Computed values

Calculations on removal of one neutral bromine atom from gaseous AlClBr⁻ to leave AlCl⁻ with ωB97M-V//ωB97X-D3(BJ) (remark: not checked against measurements) yield a dissociation energy at 0 K of 4.60 eV.

Calculations on a Si atom (bonded to 3 H and N) of intact adsorbed SiH3(NMe2) on Ru(0001), with a quarter layer of O in hcp hollows (2×2) (coverage 0.99 per nm²) with r²SCAN ΔSCF on r²SCAN+rVV10 geometries (remark: its lab check passed, but had no case like this; at best metastable, as a reacted form is lower) yield a core-level Si 2p3/2 binding energy (from the Fermi level, calibrated to one measured line) of 100.79 eV.

Calculations on Mo on Ta's site in amorphous Ta2N (mean over sites) with r2SCAN (remark: not checked against measurements; a learned potential made the glass) yield a substitution energy (against bulk Mo and bulk Ta) of 0.72 eV.

Calculations on an In atom (bonded to 4 O and 1 H; to 5 O without the defect; 1.90 Å from the defect) at interstitial H (charge -1; as H on metal; nearest metals In at 1.8 Å, In at 1.9 Å, Ga at 3.1 Å, Ga at 3.2 Å and Zn at 3.4 Å) in non-crystalline InGaZnO4 with HSE06 on r²SCAN geometries (remark: such values missed their lab check, which had only other elements; a learned potential made the glass; usually not the lowest form at this charge; includes a lasting rearrangement of the glass) yield a quadrupole coupling C_Q of ¹¹⁵In of 217 MHz.

With LC-ωPBE-D3(BJ)/SMD//B3LYP-D4 with no outer waters, we obtain for the aqueous conversion of [Ni(C4H4O5)(H2O)5] (octahedral, triplet, ligand bound by 1 carboxyl O, protonated at alcohol O) to [Ni(C4H4O5)(H2O)3] (octahedral, triplet, ligand bound by 1 alcohol OH and 2 carboxyl O, protonated at coordinated alcohol O) (balanced by liquid water; ligand, in any protonation state: L-malate) (remark: not checked against measurements) a standard Gibbs energy change at 25 °C of -22.1 kJ/mol.

With B2GP-PLYP-D3(BJ)//ωB97X-D3(BJ), we obtain for the appearance of H⁺ from gaseous MoH2 under electron impact (co-products: MoH + 2 e⁻) (remark: not checked against measurements) a thermochemical threshold energy at 0 K of 15.92 eV.

With HSE06-D3(BJ) on r²SCAN+rVV10 geometries, we obtain for an antiparallel bilayer of PtSe2 on ZrS2 in AbC CbA stacking (sites lettered from the bottom, anions in capitals, strained to a common lattice) (remark: not checked against measurements) an electrostatic potential step (vacuum above minus below) of 122.9 mV.

Calculations on Si(100)-(2×1), with one H on each dimer atom, after replacing 5.1 H per nm² by Cl (1.18 nm² cell) with HSE06//r²SCAN+rVV10 (remark: r2SCAN+rVV10 missed its lab check on level shifts) yield a shift of the vacuum level from the unmodified surface (against the potential deep in the slab) of 0.97 eV.

With transition-state theory on rev-vdW-DF2//r²SCAN+rVV10, we obtain for (cyclopentadienyl)trimethoxohafnium adsorbed on AlN(0001), with NH2 on three in four of the top Al atoms and NH3 on the rest (1.00 nm² cell, gas at 10 Pa) (remark: not checked against measurements; the polar slab has an unscreened field) a log10 of the equilibrium fractional coverage by the intact molecule, ignoring reactions (250 °C) of -11.2.

Calculations on polar orthorhombic Hf0.5Zr0.5O2 (space group Pca2₁) ((001) film at +3% biaxial strain, one quasi-random Hf16Zr16O64 cell, single domain, axis 1 the long one and 3 along the polarization as counted from fluorite) with r2SCAN (remark: not checked against measurements) yield a piezoelectric constant e33 of -2.67 C/m², a piezoelectric constant e31 of -4.81 C/m², a piezoelectric constant e32 of -2.57 C/m², a piezoelectric constant e15 of -0.93 C/m² and a piezoelectric constant e24 of 0.22 C/m².

With r²SCAN+rVV10, we obtain for the etch step CHF3(g) → CHF2 (on 1 Pt) + F (on 1 Pt) (CHF3 breaking its C-F bond) on clean (111) surface of platinum (1.07 nm² cell) (remark: its electronic state is in doubt) a Bader charge of the reacting Pt atom at the transition state of 0.24 e, a Bader charge of the reacting C atom at the transition state of 1.55 e and a Bader charge of the reacting F atom at the transition state of -0.59 e.

Calculations on the reaction [C2H5O]* + HfCl4 → Cl* + [C2H5O]HfCl3 at a full inhibitor layer of ethanol (bound by EtOH → C2H5O* + ½ H2; 6.7 per nm²), less one molecule per cell, on clean tungsten (110) surface (1.48 nm² cell) with rev-vdW-DF2//r²SCAN+rVV10 (remark: not checked against measurements; from a constrained structure, not a true saddle; the reference layer relaxed to a lower form; the top may be a constrained point on the way into the layer) yield a transition-state energy (relative to the separated reactants) of 0.84 eV.

With PBEsol + Landauer transport, we obtain for the fcc Cu(001)/hcp Ru(10-10) interface (listed from the bottom up, matched at 11:6 surface cells, strained by up to 1.8%, each crystal's close-packed rows turned from the last one's by 18°) (remark: the same calculation in r2SCAN missed its lab check; an idealized interface) a specific resistance of 0.903 fΩ m², a mean electron reflection probability (incident from the lower Cu) of 47.4 %, a mean electron reflection probability (incident from the upper Ru) of 58.4 % and a Landauer conductance per area of 0.5859 ×10¹⁵ S/m².

With DD-r²SCAN, we obtain for a Mg substitutional on Ga in monoclinic gallia (on the Ga site with 6 O neighbours at a mean 2.00 Å, net spin 1 μB at charge 0 and 0 μB at charge -1) (remark: this level is far from its measurements; such values missed their lab check) a vertical emission energy if radiative (electron capture at charge 0) of 2.47 eV and a vertical photoionization energy (electron release from charge -1) of 5.14 eV.

Calculations on an O atom (bonded to 2 In, 1 Ga and 1 Zn; 3.79 Å from the defect) at interstitial H (charge -1; as a hydroxyl; nearest metals Zn at 2.4 Å, Ga at 2.5 Å, In at 2.7 Å, In at 2.7 Å and In at 2.7 Å) in a-In–Ga–Zn–O with cation ratio In:Ga:Zn = 2:1:3 with r2SCAN (remark: such values missed their lab check; a learned potential made the glass; metals trap two of the electrons, and in HSE06 such forms are almost never as stable as charge +1; includes a lasting rearrangement of the glass) yield a quadrupole coupling C_Q of ¹⁷O of -1.80 MHz and a field-gradient asymmetry η of 0.68.

Calculations on a Pt substitutional on Si in 4H-carborundum (on the hexagonal site of Si, net spin 0 μB at charge +2 and 1 μB at charge +1) with HISS yield a mass-weighted displacement ΔQ between the charge states (+2/+1) of 0.81 amu^½ Å and a largest displacement of an atom between the charge states (+2/+1) of 0.09 Å.

With PBEsol, we obtain for a rutile TiO2 supercell (8 formula units) containing 1 interstitial H plus 1 Al substituting for Ti (lowest arrangement found, (001) film at +2% biaxial strain, space group P1, the ideal rutile cell's axes a ≤ b) (remark: the same calculation in PBEsol on the r2SCAN+rVV10 structure missed its lab check) an optical permittivity along a of 6.06, an optical permittivity along b of 6.16 and an optical permittivity along c of 7.37.

Calculations on a Sn substitutional on B in zinc-blende boron monoarsenide with r2SCAN yield a distance from the Sn atom to its nearest neighbour, As (charge +1) of 2.40 Å and a displacement of the Sn atom from the lattice site (charge +1) of 0.05 Å.

With RPBE//r²SCAN+rVV10, we obtain for the reaction SiMe3(NMe2) → C5H14NSi* + H* (by C-H scission; SiMe3(NMe2) = (dimethylamino)trimethylsilane) on bare (001) face of TiSi2 in the C54 structure (Strukturbericht notation) (1.57 nm² cell) (remark: r2SCAN+rVV10 missed its lab check on barriers; includes a rearrangement of the surface; the slab has a lower form) an activation barrier (from the adsorbed state) of 0.92 eV.

Calculations on the dissociation of adsorbed BI3 into adsorbed BI2 and I on B-precovered Mo(110) (23.2 B atoms per nm²) (1.12 nm² cell) with RPBE//rev-vdW-DF2 (remark: not checked against measurements; an adsorbed state may be short-lived) yield a reaction energy (each species adsorbed separately) of -0.82 eV.

With detailed balance with unit sticking on optB88-vdW//rev-vdW-DF2, we obtain for HI adsorbed on Si-terminated CoSi2(111) (remark: the same calculation in rev-vdW-DF2 missed its lab check on binding energies; some starts fell apart, so it may be short-lived) a log10 of the desorption rate constant in s⁻¹ (200 °C) of 11.4, a log10 of the desorption rate constant in s⁻¹ (300 °C) of 11.9 and a log10 of the desorption rate constant in s⁻¹ (400 °C) of 12.2.

Calculations on gaseous CrO2H2 (name: dihydridodioxochromium) with CCSD(T)//ωB97X-D3(BJ) (remark: not checked against measurements; a large triples correction) yield an anion vertical detachment energy of 3.26 eV.

With r²SCAN+rVV10, we obtain for the reaction Si-H + H2O → Si-OH + H2 of one molecule with one Si-H bond in hydrogenated amorphous silicon carbonitride (SiCN:H) with 39% H (modelled as Si36N22C28H54) (at one 1.48 Å bond picked for a low product, with the attacked Si bonded to 2 H, 1 N and 1 C, and the leaving H to 1 Si, with the molecule beside it, before it reacts) (remark: the glass is a bond-switching model) a distance from the attacked Si to the leaving H of 1.48 Å, a distance from the attacked Si to the molecule's O of 3.46 Å, a distance from the molecule's O to the transferred H of 0.97 Å and a distance from the leaving H to the transferred H of 1.91 Å.

Calculations on the gas-phase insertion MoO2Cl2 + SiF2 → MoO2(SiClF2)Cl with PW6B95-D3(BJ)//ωB97X-D3(BJ) (remark: the same calculation in ωB97M-V missed its lab check on transition metals' reaction enthalpies; a species has a lower, rearranged form) yield a reaction enthalpy at 298 K of -104.2 kJ/mol.

With PBEsol, we obtain for As substituting for Si at the coincidence interface of B20 CoSi(001) with Ti-terminated TiN(111) (one solute atom per 1.15 nm², matched at 6:15 surface cells, rotated by 0°, TiN strained by 1.5% and -2.4%) (remark: not checked against measurements; an idealized interface, with no sites tried inside the TiN; the interface was relaxed in a higher electronic state) a segregation energy from a substitutional site in bulk CoSi (negative if bound) (most stable site) of -0.77 eV.

With rev-vdW-DF2, we obtain for epitaxial Os strained to the in-plane lattice of Ta(100) (remark: the same calculation in r2SCAN+rVV10 missed its lab check on wetting) an energy per atom to add monolayer 1 from the unstrained bulk metal (negative if it wets) of -0.31 eV, an energy per atom to add monolayer 2 from the unstrained bulk metal of 1.04 eV, an energy per atom to add monolayer 3 from the unstrained bulk metal of 0.92 eV, a change in surface energy from the first monolayer, against the bulk metal of -0.46 J/m², a binding energy per atom of the first monolayer against free atoms (positive if bound) of 9.02 eV and an energy per atom to bury the first monolayer under the substrate's top layer of 0.00 eV.

Calculations on an O atom (bonded to C, and to Hf of the surface) of intact adsorbed tBuCOOH on hydroxylated (-111) face of monoclinic-phase HfO2 bearing 2.3 terminal and 2.3 bridging OH groups per square nanometer (coverage 0.76 per nm²) with r²SCAN ΔSCF on r²SCAN+rVV10 geometries (remark: not checked against measurements; at best metastable, as a reacted form is lower) yield a core-level O 1s binding-energy shift (relative to O bonded to C in gaseous tBuCOOH) of -0.56 eV, an initial-state part of the O 1s shift (relative to O bonded to C in gaseous tBuCOOH) of 0.97 eV and a final-state (screening) part of the O 1s shift (relative to O bonded to C in gaseous tBuCOOH) of -1.53 eV.

With harmonic transition-state theory on r²SCAN+rVV10//rev-vdW-DF2, we obtain for the reaction HF* + O* → OH* + F* on Rh(211) (remark: the same calculation in rev-vdW-DF2 missed its lab check on barriers; a lower minimum lies just before the saddle; the slab's lower magnetic state isn't used) a log10 of the forward rate constant in s⁻¹ (200 °C, per site at unit coverages) of 12.9, a log10 of the forward rate constant in s⁻¹ (300 °C, per site at unit coverages) of 12.6 and a log10 of the forward rate constant in s⁻¹ (400 °C, per site at unit coverages) of 12.3.

Calculations on gaseous Ru(NH2) (name: amidoruthenium) with ωB97M-V//ωB97X-D3(BJ) yield a ground-state spin multiplicity of 4.

With r²SCAN-D4//ωB97X-D3(BJ), we obtain for the gas-phase dissociative electron attachment e⁻ + MoOCl(NMe2) → MoOCl⁻ + NMe2 (remark: not checked against measurements; a ground state's spin is unsure) a thermochemical threshold energy at 0 K of 1.99 eV.

Calculations on aqueous-phase Si-N cleavage by HF + H3PO4 in SiF3-NHSiH3 (SiN cluster model) (3 further explicit waters, etchant at 1 mol/L, its parts already together, associative path) with PBE0-D3(BJ)/SMD//B3LYP-D4 (remark: this method missed its lab check; the change with temperature is unreliable; rough, as its top isn't a saddle; ωB97M-V's Si-N barriers are far below those from measured etch rates) yield a log10 of the Eyring rate per bond in s⁻¹ (80 °C, 1 mol/L of preassociated etchant) of 5.4 and a log10 of the Eyring rate per bond in s⁻¹ (160 °C, 1 mol/L of preassociated etchant) of 6.1.

Calculations on a pair of neutral Ru and Sb atoms in vacuum (lowest electronic state found, head-on collision, by centre-of-mass energy) with scalar-relativistic Hartree-Fock (remark: not checked against measurements) yield a distance of closest approach (at 3000 eV) of 0.512 Å.